We ran vdW-DF on a substitutional potassium impurity at the strontium site (K_Sr) (10-fold site) in RuSrO3 (space group C2221) (1 out of 8) and found that its density of states within about 0.4 eV of the Fermi energy is 0.597 states/eV per atom.

When a substitutional manganese impurity at the chromium site (Mn_Cr) in AlCr2Ti2C3 MAX phase (25% Mn doping) is calculated with HISS, the density of states within about 0.4 eV of the Fermi energy is 0.171 states/eV per atom, the spin polarization near the Fermi level is 6.25 %, the net magnetic moment of the simulation cell (spin only) is 10.24 μ_B and the largest local magnetic moment (spin contribution) is 3.075 μ_B.

When a substitutional platinum impurity at the aluminum site (Pt_Al) in Al2Pd (space group Fm-3m) (1 out of 32) is calculated with r2SCAN+D3(BJ)-ATM+SOC (remark: doubtful), the density of states within about 0.4 eV of the Fermi energy is 0.357 states/eV per atom.

When a substitutional manganese impurity at the antimony site (Mn_Sb) (site 1 of 3) in SbTe (space group P-3m1) (1 out of 18) is calculated with vdW-DF2 (remark: doubtful: it includes the strain energy of another functional's geometry), the energy of substitution is 0.2 eV.

We ran DFT-LDA on a neutral gold monovacancy (V_Au) in Zn4Cu2AuNi (space group R-3m) (32 atoms per supercell) and found that its density of states within about 0.4 eV of the Fermi energy is 0.311 states/eV per atom.

When the GaHfSc2 (110) surface (space group P4/mmm) (d_slab = 4.5 Å) is calculated with HSE12s (remark: doubtful: it includes the strain energy of another functional's geometry), the surface formation energy is 1.3 J/m^2.

When Rh2FeGe (space group I4/mmm) is calculated with PBEsol+SOC, the magnetic moment is 0.9 μB per atom. Experiment gives Rh2FeGe (L21 type, tetragonally distorted, I4/mmm) a saturation moment per atom of 0.547 μB (77 K, in 3 kOe field, may be unsaturated).

We ran HSE06 hybrid DFT on Mg5SSe4 (space group Immm) and found that its V/N is 20 Å^3/atom.

When the Pb3Ba (0001) surface (space group R-3m) (d_slab = 5.7 Å) is calculated with r2SCAN meta-GGA, the surface formation energy is 0.3 J/m^2.

When GaAlNb6C2 (space group Amm2) is calculated with MS2 (remark: doubtful: it includes the strain energy of another functional's geometry), the heat of formation is -0.5 eV per atom.

We ran r2SCAN meta-GGA on Au2SmSi2 (space group I4/mmm) and found that its density of states within about 0.2 eV of the Fermi energy is 1.038 states/eV per atom, its spin polarization near the Fermi level is 73.53 % and its largest local magnetic moment (spin contribution) is 5.313 μ_B.

We ran rVV10 on a substitutional arsenic impurity at the selenium site (As_Se) (site 2 of 2) in NbSe2 (space group Cm) (1 out of 24) and found that its energy of substitution is 1.4 eV.